At the r2SCAN+SOC level, a neutral Ti vacancy (site 1 of 2) in Ti4GeC2P in P-6m2 (32-atom cell, from the pure elements) (remark: doubtful: it includes the strain energy of another functional's geometry) shows a ΔE<sub>f</sub> of 5.65 eV. At the DFT-r2SCAN level, the neutral F<sub>i</sub> defect in K<sub>3</sub>Ta<sub>2</sub>NbO<sub>9</sub> in Cmmm (30-site supercell, all Δμ = 0 relative to the elemental phases) shows a ΔE<sub>f</sub> of 0.89 eV. At the DFT-r2SCAN level, a neutral O vacancy (next to 1 Hf and 2 Sn) in HfSnO4 in I-4m2 (30-atom cell, from the pure elements) shows a ΔE<sub>f</sub> of 4.83 eV. At the BEEF-vdW level, the neutral C<sub>As</sub> defect in TiNbCAs in P-3m1 (32-site supercell, all Δμ = 0 relative to the elemental phases) (remark: doubtful: it includes the strain energy of another functional's geometry) shows a ΔE<sub>f</sub> of 2.29 eV. According to DFT-HSE06, the neutral Te<sub>Hg</sub> defect in Hg<sub>2</sub>NiTeO<sub>6</sub> in R-3 (40-site supercell, all Δμ = 0 relative to the elemental phases) (remark: not the ground state; doubtful: it includes the strain energy of another functional's geometry) has a ΔE<sub>f</sub> of 0.54 eV. At the DFT-PBEsol level, the neutral v<sub>Pd</sub> defect in WPd<sub>12</sub> in Im-3 (26-atom simulation cell, W-rich chemical potentials) shows a ΔE<sub>f</sub> of 1.57 eV. At the PET-OMat-S (machine-learned potential) level, the neutral v<sub>Sb</sub> defect in B<sub>3</sub>PAsSb in Cm (36-site supercell, all Δμ = 0 relative to the elemental phases) (remark: doubtful: this method may have relaxed the cell to another structure than the given one) shows a ΔE<sub>f</sub> of 4.04 eV. At the DFT-r2SCAN level, the neutral v<sub>Cd</sub> defect (site 3 of 5) in MgCd<sub>5</sub>S<sub>6</sub> in P3m1 (48-site supercell, all Δμ = 0 relative to the elemental phases) shows a ΔE<sub>f</sub> of 4.60 eV. According to DFT-HSE06, a neutral Au-on-Ni antisite (next to 2 Au, 4 Ni and 6 Zn) in Ni6AuZn5 in P2/m (24-atom cell, from the pure elements) (remark: doubtful: it includes the strain energy of another functional's geometry) has a ΔE<sub>f</sub> of 0.50 eV. According to WC, a neutral Ti vacancy in Zr2TiGe2 in P4/mbm (30-atom cell, from the pure elements) (remark: doubtful: it includes the strain energy of another functional's geometry) has a ΔE<sub>f</sub> of 2.63 eV. According to DFT-PBEsol, the neutral v<sub>Hg</sub> defect (site 1 of 3) in ordered Hg<sub>0.375</sub>Zn<sub>0.625</sub>S in Pm (32-site supercell, all Δμ = 0 relative to the elemental phases) has a ΔE<sub>f</sub> of 2.50 eV. At the DFT-HSE06 level, the neutral Zn<sub>Ga</sub> defect (5-fold site) in Sr<sub>2</sub>Zn<sub>4</sub>Ga<sub>3</sub>Ge in C222 (30-site supercell, all Δμ = 0 relative to the elemental phases) (remark: doubtful: it includes the strain energy of another functional's geometry) shows a ΔE<sub>f</sub> of 0.51 eV. At the DFT-PBEsol level, the neutral Li<sub>i</sub> defect in In<sub>6</sub>AlP<sub>6</sub>As in R3m (42-site supercell, all Δμ = 0 relative to the elemental phases) (remark: doubtful: it relaxed to a cell whose proportions differ from the given one's by over 8%) shows a ΔE<sub>f</sub> of 0.02 eV. According to DFT-r2SCAN, the neutral Pb<sub>Ba</sub> defect in orthorhombic perovskite BaPbO<sub>3</sub> (30-site supercell, all Δμ = 0 relative to the elemental phases) has a ΔE<sub>f</sub> of 4.35 eV. At the DFT-HSE06 level, the neutral v<sub>Ru</sub> defect in Ru<sub>4</sub>Ir<sub>5</sub> in I4/mmm (27-atom simulation cell, Ru-rich chemical potentials) (remark: doubtful: it includes the strain energy of another functional's geometry) shows a ΔE<sub>f</sub> of 2.96 eV. At the r2SCAN+rVV10 level, the neutral Co<sub>Hf</sub> defect in HfCo<sub>2</sub>Ga in Fm-3m (32-site supercell, all Δμ = 0 relative to the elemental phases) shows a ΔE<sub>f</sub> of 1.62 eV. According to DFT-PBEsol, the neutral Ta<sub>i</sub> defect in Cu<sub>3</sub>TaS<sub>3</sub>Te in R3m (32-site supercell, all Δμ = 0 relative to the elemental phases) has a ΔE<sub>f</sub> of 3.32 eV. According to MS-B86bl, the neutral v<sub>Ti</sub> defect (site 2 of 2) in Ti<sub>2</sub>AlN in R3m (28-site supercell, all Δμ = 0 relative to the elemental phases) (remark: doubtful: it includes the strain energy of another functional's geometry) has a ΔE<sub>f</sub> of 3.45 eV. At the MACE-MPA-0 (machine-learned potential) level, the neutral v<sub>Al</sub> defect (8-fold site) in RuCo<sub>2</sub>Al<sub>3</sub> in P4/mmm (24-site supercell, all Δμ = 0 relative to the elemental phases) shows a ΔE<sub>f</sub> of 3.67 eV. At the r2SCAN+rVV10 level, the neutral O<sub>i</sub> defect in ordered In<sub>0.5</sub>Ga<sub>0.375</sub>Al<sub>0.125</sub>Sb in Cm (32-site supercell, all Δμ = 0 relative to the elemental phases) (remark: doubtful: it includes the strain energy of another functional's geometry) shows a ΔE<sub>f</sub> of -2.42 eV. At the DFT-HSE06 level, the neutral H<sub>i</sub> defect in YSc<sub>3</sub>In<sub>2</sub>N<sub>6</sub> in P-3m1 (36-site supercell, all Δμ = 0 relative to the elemental phases) (remark: doubtful: it includes the strain energy of another functional's geometry) shows a ΔE<sub>f</sub> of 1.55 eV. At the r2SCAN+rVV10 level, the neutral v<sub>Se</sub> defect (site 2 of 2) in ordered MoS<sub>0.25</sub>Se<sub>0.5</sub>Te<sub>1.25</sub> in P3m1 (36-site supercell, all Δμ = 0 relative to the elemental phases) shows a ΔE<sub>f</sub> of 3.58 eV. At the SevenNet-0 (machine-learned potential) level, the neutral H<sub>i</sub> defect in In<sub>6</sub>GaN<sub>7</sub> in R-3 (28-site supercell, all Δμ = 0 relative to the elemental phases) shows a ΔE<sub>f</sub> of 1.00 eV. At the DFT-r2SCAN level, the neutral Sc<sub>Zn</sub> defect in ScZnCrO<sub>4</sub> in Imma (28-site supercell, all Δμ = 0 relative to the elemental phases) shows a ΔE<sub>f</sub> of -2.79 eV. At the DFT-HSE06 level, the neutral v<sub>Ba</sub> defect in BaAg<sub>2</sub>Al<sub>2</sub> in I4/mmm (25-site supercell, all Δμ = 0 relative to the elemental phases) (remark: doubtful: it includes the strain energy of another functional's geometry) shows a ΔE<sub>f</sub> of 3.25 eV. According to optPBE-vdW, a neutral C vacancy (site 2 of 4) in Ta6WC7 in P-1 (42-atom cell, from the pure elements) (remark: doubtful: it includes the strain energy of another functional's geometry) has a ΔE<sub>f</sub> of 0.62 eV. According to r2SCAN+D3(BJ), the neutral v<sub>Au</sub> defect in MgAuSb in I-4m2 (biaxially strained by -2% in the (001) plane, supercell of 24 atoms, pure-element chemical potentials) (remark: doubtful: it includes the strain energy of another functional's geometry) has a ΔE<sub>f</sub> of 0.68 eV. According to r2SCAN+D3(BJ), a neutral Ti vacancy (site 2 of 2) in MgZrTiO5 in Cm (48-atom cell, from the pure elements) (remark: doubtful: it includes the strain energy of another functional's geometry) has a ΔE<sub>f</sub> of 13.29 eV. According to r2SCAN+D3(BJ), the neutral v<sub>I</sub> defect in Ca<sub>2</sub>PbI<sub>6</sub> in P-31m (27-site supercell, all Δμ = 0 relative to the elemental phases) has a ΔE<sub>f</sub> of 3.44 eV. At the r2SCAN+D3(BJ)-ATM level, the neutral v<sub>Zr</sub> defect (3-fold site) in Zr<sub>4</sub>AlN<sub>2</sub> in Cmcm (28-site supercell, all Δμ = 0 relative to the elemental phases) shows a ΔE<sub>f</sub> of 2.76 eV. At the DFT-r2SCAN level, the neutral Fe<sub>Co</sub> defect in BaFeCoP<sub>2</sub> in I-4m2 (25-site supercell, all Δμ = 0 relative to the elemental phases) shows a ΔE<sub>f</sub> of 0.35 eV. According to DFT-r2SCAN, the neutral v<sub>Ag</sub> defect in Pd<sub>5</sub>AuAg<sub>2</sub> in Pbam (32-site supercell, all Δμ = 0 relative to the elemental phases) has a ΔE<sub>f</sub> of 1.52 eV.